[DD-RSH-CAM] sodium calcium vanadium oxide (NaCaVO₄) [Cmcm], molybdenum on the vanadium site, 1 of 4 replaced: theoretical E_LUMO − E_HOMO = 4.347 eV, total spin magnetic moment of the cell = 1 Bohr magnetons, highest spin moment of any atom = 0.542 Bohr magnetons
[AM05] hafnium platinum silicide (HfPtSi) [Pnma], copper on the silicon site, 1 of 8 replaced: theoretical E_LUMO − E_HOMO = 0.000 eV
[PBEsol] In₄Ga₂PAs₅ [Pm], germanium on the gallium site (site 1 of 2), doped with 25% germanium: theoretical E_LUMO − E_HOMO = 0.000 eV
[HSE06] cesium silver gold telluride (Cs₂AgAuTe₂) [P6̄m2], strontium on the cesium site, 1 of 8 replaced: theoretical E_LUMO − E_HOMO = 0.000 eV
[HSE06] scandium aluminum nitride (Sc₆AlN₇) [R3̄m], germanium on the nitrogen site (site 1 of 4), doped with 14.3% germanium: theoretical E_LUMO − E_HOMO = 0.000 eV
[PBE0] beta-WSnO₄, aluminum on the tin site, 1 of 4 replaced: theoretical E_LUMO − E_HOMO = 2.930 eV, total spin magnetic moment of the cell = 1 Bohr magnetons, highest spin moment of any atom = 0.250 Bohr magnetons
[HSE06] BaPt intermetallic [P6₃/mmc], aluminum on the platinum site, doped with 12.5% aluminum: theoretical E_LUMO − E_HOMO = 0.000 eV
[optB88-vdW] gold rhodium oxide (AuRhO₂) [P6₃/mmc], neutral interstitial gold, 32-atom host supercell: theoretical E_LUMO − E_HOMO = 0.000 eV
[MS2] CaAuP [P63/mmc]: theoretical E_LUMO − E_HOMO = 0.000 eV
[r2SCAN] Ga₂Al₆B₈CN₁₅ [P1] (remark: doubtful): theoretical E_LUMO − E_HOMO = 0.554 eV
[rev-vdW-DF2] Sn₃GeSSe₇ [P3m1]: theoretical E_LUMO − E_HOMO = 0.042 eV
[HSEsol] lanthanum thallium bismuth selenide (LaTl₂BiSe₄) [P2/m], neutral bismuth monovacancy, 32-atom host supercell (remark: doubtful: a missing or small moment may come from starting with too little spin, or none): theoretical E_LUMO − E_HOMO = 0.000 eV, total spin magnetic moment of the cell = 0.000 Bohr magnetons, highest spin moment of any atom = 0.000 Bohr magnetons
[HSE12s] MgSnP₂O₈ [C2/m], germanium on the phosphorus site, 1 of 6 replaced: theoretical E_LUMO − E_HOMO = 3.131 eV, total spin magnetic moment of the cell = 1 Bohr magnetons, highest spin moment of any atom = 0.786 Bohr magnetons
[DD-RSH-CAM] TiGe₃O₈ [Pmmm], antimony on the germanium site (site 2 of 3), 1 of 9 replaced: theoretical E_LUMO − E_HOMO = 0.000 eV
[r2SCAN+SOC] Mg₈SiSn₃ [Pm3̄m], gallium on the tin site, 1 of 6 replaced: theoretical E_LUMO − E_HOMO = 0.000 eV
[HSE06] beta-HgS [F-43m], Ir substituting for Hg, 1 in 16 (remark: doubtful: the moment doesn't fit the electron count, so bands are partly filled on this k-mesh): theoretical E_LUMO − E_HOMO = 0.000 eV, total spin magnetic moment of the cell = 2.75 Bohr magnetons, highest spin moment of any atom = 1.535 Bohr magnetons
[PBE0] purpurite (manganic phosphate) (remark: not the ground state): theoretical E_LUMO − E_HOMO = 2.842 eV, highest spin moment of any atom = 3.467 Bohr magnetons
[DSH] CaB₂S₄ [Cc], neutral boron monovacancy (3-fold site), 42-atom host supercell: theoretical E_LUMO − E_HOMO = 2.067 eV, total spin magnetic moment of the cell = 1 Bohr magnetons
[r2SCAN] Mg₆Cd₁₅Sb₂Te₁₉ [Cm], near pair: theoretical E_LUMO − E_HOMO = 0.945 eV
[PBEsol] Ba₂NiTe₄O₁₀Cl₂ [P1̄], neutral chlorine monovacancy, 38-atom host supercell: theoretical E_LUMO − E_HOMO = 0.121 eV
[rVV10] WMo₂S₃Se₃ [P3m1], neutral molybdenum monovacancy (next to 3 S and 3 Se), 36-atom host supercell (remark: doubtful: the moment doesn't fit the electron count, so bands are partly filled on this k-mesh): theoretical E_LUMO − E_HOMO = 0.000 eV
[PBEsol] BaSrNiMoO6 [F-43m], Co substituting for Ni, 1 in 4: theoretical E_LUMO − E_HOMO = 0.000 eV
[HSE06] tin germanide (SnGe₅) [P3m1]: theoretical E_LUMO − E_HOMO = 0.123 eV
[HSE06] Ga₆Al₂N₃As₅ [P1]: theoretical E_LUMO − E_HOMO = 0.116 eV
[HSE06] SC16 gallium(III) arsenide, carbon on the arsenic site, doped with 12.5% carbon: theoretical E_LUMO − E_HOMO = 0.000 eV
[PBEsol] pyrite-type stannic oxide, cobalt on the tin site, 1 of 8 replaced: theoretical E_LUMO − E_HOMO = 0.000 eV
[PBEsol+SOC] chalcopyrite-type CuPN₂, ruthenium on the copper site, doped with 25% ruthenium: theoretical E_LUMO − E_HOMO = 0.000 eV
[HSE06] InGa3As2Sb2 [Cm], Sn substituting for As (next to 3 Ga and 1 In), 25% Sn: theoretical E_LUMO − E_HOMO = 0.000 eV
[DD-RSH-CAM] cesium silver iodide (Cs₄AgI₃) [Cmmm], zinc on the silver site, 1 of 4 replaced: theoretical E_LUMO − E_HOMO = 1.728 eV, total spin magnetic moment of the cell = 1 Bohr magnetons, highest spin moment of any atom = 0.082 Bohr magnetons
[r2SCAN+D3(BJ)] indium gallium selenide (InGa₃Se₄) [P6₃mc], silicon on the gallium site (site 3 of 3), 1 of 18 replaced: theoretical E_LUMO − E_HOMO = 0.000 eV
[HSE06] Si2GeSn [P-3m1], As substituting for Ge, 1 in 8: theoretical E_LUMO − E_HOMO = 0.000 eV
[HSE06] Al₇As₂Sb₅ [Cm], neutral aluminum monovacancy (site 7 of 7), 42-atom host supercell: theoretical E_LUMO − E_HOMO = 0.000 eV